## a shorted capacitor of tetragonal (P4mm) BaTiO3 (001) between Ni-ended NiAl(001) electrodes, 16 cation planes thick, ending in TiO2 below and BaO above, CsCl-type NiAl strained to fit the film, abrupt single-domain model, polarized toward the top interface, at the interface that the polarization points away from
r2SCAN+rVV10 results
remark: not checked against measurements
area-normalised count of contacts from film titanium to electrode aluminum: 6.4 per nm²
shortest Ti(film)–Al(electrode) distance: 3.35 Å
average Ti(film)–Al(electrode) contact distance: 3.35 Å

## alpha-quartz SiO2 (P3221), As on Si's site next to a vacancy of O, net spin 0 μB at charge +1 and 1 μB at charge 0, in a metastable form at charge +1
r²SCAN results
remark: such barriers missed their lab check, and real ones can be far lower
electron capture barrier from Marcus theory (initial charge state +1): 0.23 eV
classical hole-capture energy barrier from the crossing of the configuration-coordinate curves, initial charge 0: 0.89 eV
non-radiative hole-capture barrier by Marcus theory, starting from charge state 0: 0.42 eV

## La/Sc co-doped CaTiO3 perovskite (2 La replacing Ca and 2 Sc replacing Ti per 8 f.u.), single quasirandom supercell with P1 symmetry at zero stress, pseudocubic axes a, b, c from shortest to longest
LDA results
remark: not checked against measurements; the perovskite cell's tilts and polarity may come from its cation order
mean interoctahedral B–X–B bond angle: 152.3 deg
maximum deviation from 90° of the angles between lattice vectors: 0.9 deg

## aqueous TiF3-OTi(OH)3 + OH⁻ reaction (Ti–O cleavage, TiO2 cluster model), 1 M etchant, +3 explicit H2O, hydrolytic cleavage
ωB97M-V/C-PCM//B3LYP-D4 results
remark: this method missed its lab check; includes the metal's uptake of water; the metal may hold too few waters; forms with a further bridge, which can be much lower, were left out
ΔGRC relative to isolated reactants (T = 25 °C): -98.3 kJ mol⁻¹
transition-state Gibbs energy with respect to the separated reactants (Ti–O scission, 25 °C): -60.0 kJ mol⁻¹
Gibbs free energy of the product complex relative to the separated reactants at 25 °C: -86.8 kJ mol⁻¹

## a 6-atom Ru cluster on bare monoclinic ZrO2(-111), lowest form found, unreacted with the surface
HSE06+D3(BJ)//r2SCAN+rVV10 results
remark: the same calculation in r2SCAN+rVV10 missed its lab check; rests on an intact structure that is metastable against reacting with the surface; the program warned about an electronic state
Eb = [n E_adatom/slab − E_cluster/slab − (n − 1) E_slab]/n: 1.40 eV

## fourth intermediate in the aqueous cleavage of the Si-N bond of Si(NH2)3-NHSiH3 (a cluster model of silicon nitride) by OH⁻ with N(CH3)4⁺, 3 further explicit waters, etchant at 1 mol/L, its parts already together, associative path; at this point: adduct
B3LYP-D4/C-PCM results
r(Si–N_leaving): 2.017 Å
Si–O bond distance (new bond): 1.612 Å
new bond–leaving group bond angle: 95 deg

## OH-covered 4H-SiC(0001) (one OH on each outermost Si), etch step (*C)3Si(OH) + HF(g) → (*C)2SiF(OH) + *CH (HF breaking the Si-C back bond), simulation cell of 0.98 nm²
HSE06-D3(BJ)//r2SCAN+rVV10 results
remark: not checked against measurements; on the hexagonally stacked one of this polytype's two terraces
adsorption energy E_ads before reaction (negative = exothermic): -0.48 eV
ΔE_rxn from isolated reactants to product: 1.56 eV

## solid Ca(C9H10BN6)2 (C9H10BN6 has SMILES c1cnn([BH-](n2cccn2)n2cccn2)c1), molecular crystal, P21/c symmetry, primitive-cell Z = 4, hypothetical structure with the Sr analogue as template
rev-vdW-DF2 results
average calcium–nitrogen bond length: 2.467 Å
shortest intermolecular d(N···H): 2.48 Å
shortest intermolecular d(C···H): 2.61 Å
shortest C···C contact between neighboring molecules: 3.28 Å

## Si(100)-(2×1), with one H on each dimer atom, reaction Si-H* + Si3H8 → Si-SiH2(SiH3)* + SiH4, 1.18 nm² cell
r2SCAN+rVV10 results
length of the new Si-Si bond in the product: 2.34 Å

## amorphous Si3N4 with 4.3 NH2 and 4.3 NH per nm², carrying the product of Ru(dmbd)(CO)3 → Ru(dmbd)(CO)2* + CO, reaction Ru(dmbd)(CO)2* + H2 → RuH(CO)2(dmbd·H)*, A = 1.16 nm² per cell
r2SCAN+rVV10 results
remark: not checked against measurements; a higher saddle may lie on the way; its edge-sharing tetrahedra may be unusually reactive; one patch of a glass that a learned potential made; the slab has a lower form
barrier height measured from the adsorbed state: 0.93 eV
ETS − E(separated reactants): 0.85 eV

## low-density amorphous InGaZnO4 (5.53 g/cm³), O atom (bonded to 1 In, 1 Ga and 1 Zn; to 1 In, 1 Ga and 2 Zn without the defect; 2.67 Å from the defect) at an O vacancy holding one H (charge +1; as H on metal; the missing O was bonded to 1 In and 2 Zn; nearest metals Zn at 1.5 Å, Zn at 1.6 Å, In at 2.5 Å, Ga at 2.9 Å and Zn at 3.4 Å)
r²SCAN results
remark: such values missed their lab check; a learned potential made the glass
C_Q(¹⁷O): 3.58 MHz
quadrupole asymmetry parameter η: 0.70

## bare W(110), reaction SiMe2(nBu)(NMe2) → SiMe2(nBu)* + NMe2* (SiMe2(nBu)(NMe2) = butyl(dimethylamino)dimethylsilane), 1.13 nm² cell
r2SCAN+rVV10 results
remark: crowded by its periodic images
Bader net atomic charge of the reacting W at the saddle point: -0.01 e
Bader net atomic charge of the reacting Si at the saddle point: 2.15 e
Bader net atomic charge of the reacting N at the saddle point: -1.28 e

## amorphous indium gallium zinc oxide with an atomic ratio of In:Ga:Zn = 4:2:3, In atom (bonded to 6 O; 3.96 Å from the defect) at an O vacancy holding one H (charge +1; as H on metal; the missing O was bonded to 1 In, 1 Ga and 1 Zn; nearest metals Ga at 1.8 Å, In at 2.1 Å, Zn at 2.4 Å, In at 3.2 Å and Zn at 3.3 Å)
r²SCAN results
remark: not checked against measurements; a learned potential made the glass; without the cell's charged background, about 0.2 eV higher per unit of positive charge; with the core hole its sign may differ
initial-state In 1s core-level binding energy shift relative to the In average in the defect-free film: -0.25 eV
initial-state In 1s core-level binding energy shift relative to the same atom in the defect-free structure: 0.14 eV

## single gas-phase pair of neutral H and Te atoms, lowest electronic state found, head-on collision, vs. center-of-mass energy
scalar-relativistic LDA results
remark: not checked against measurements
r_min at 1000 eV: 0.2061 Å
r_min at 3000 eV: 0.1101 Å

## OH-terminated m-HfO2(-111) (terminal OH: 2.3 nm⁻², bridging OH: 2.3 nm⁻²), C atom (in C9H17HfN2O3; bonded to 3 H and N; one of 3 alike) of the adsorbed product of the step O-Hf(C5H5)(NMe2)2* + O3 → O-Hf(C5H5)(NMe2)(NMeCH2-OOOH)* (earlier: HfCp(NMe2)3 binds at O-H and loses NMe2 as HNMe2), θ = 0.76 nm⁻²
PBEsol ΔSCF on r2SCAN+rVV10 geometries results
remark: its lab check passed, but had no case like this; the product may have lower forms
C 1s core-level binding energy (CLBE, from the surface's pre-adsorption vacuum level, aligned to one measured peak): 290.19 eV

## dissociation of adsorbed SiH2CH3 into adsorbed SiHCH3 and H on the Ni/Si-terminated NiSi(111) surface
RPBE//rev-vdW-DF2 results
forward activation barrier from the adsorbed reactant: 0.47 eV

## O adatom on free-standing monolayer InSe
r2SCAN+rVV10 results
remark: the same atoms are lower as another defect; not checked against measurements
binding energy of the free neutral atom to the sheet (positive if bound): 2.85 eV

## NbSi2 (P6422), (10-10) surface, outer planes as cut: Si/Nb2/Si/Si2 at depths of 0.0/0.8/1.5/2.2 Å
optB88-vdW//rev-vdW-DF2 results
remark: not checked against measurements
specific surface energy (at mid-range chemical potentials): 2.5 J/m^2

## Si3N4/GaN (polar faces), N atom (bonded to 4 Si at 1.72 to 1.92 Å; 3.6 Å into the amorphous Si3N4 from the interface at the N face (000-1) of GaN) in a stack
HSE results
remark: one small model of the interface
N IAO charge (ground state): -1.10 e

## the aqueous cleavage of the Ge-O bond of GeCl3-OGeH3 (a cluster model of GeO2) by HF with H3O⁺, 3 further explicit waters, etchant at 1 mol/L, its parts already together, associative path
r2SCAN-D4/SMD//B3LYP-D4 results
remark: this method missed its lab check
Gibbs free energy barrier at 25 °C (largest rise from the reactants or any preceding minimum): 47.2 kJ mol⁻¹
lg(k/s⁻¹) per bond from Eyring theory at 25 °C and c(preassociated etchant) = 1 mol/L: 4.5

## splitting of adsorbed O2 into 2 adsorbed oxygen atoms on the ruthenium (0001) surface carrying 1.9 cyclopentadienyl groups per square nanometer, in-plane cell area 1.59 nm²
harmonic transition-state theory on RPBE//rev-vdW-DF2 results
remark: the saddle is mainly another motion than the bond's breaking
log10 of the reverse rate coefficient in s⁻¹ per surface site at 300 °C, for unit coverages of the reacting species: -16.8

## gas-phase dissociative electron attachment e⁻ + SnMe3(NHtBu) → SnMe2(NHtBu)⁻ + CH3
PBE0-D3(BJ)//ωB97X-D3(BJ) results
remark: not checked against measurements
thermochemical onset at 0 K: 1.16 eV

## amorphous Ga-Zn-O with Ga:Zn = 5:1, O atom (bonded to 3 Ga; 2.31 Å from the defect) at an O vacancy (charge +2; the missing O was bonded to 4 Ga; nearest metals Ga at 1.9 Å, Ga at 2.1 Å, Ga at 2.2 Å, Ga at 2.4 Å and Ga at 3.6 Å)
LAK on r2SCAN geometries results
remark: such values missed their lab check; a learned potential made the glass
C_Q(¹⁷O): 5.98 MHz

## gas-phase dissociative electron attachment e⁻ + AlMe(OMe)2 → Al(OMe)2⁻ + CH3
B2GP-PLYP-D3(BJ)//ωB97X-D3(BJ) results
remark: not checked against measurements
thermochemical onset at 0 K: 2.14 eV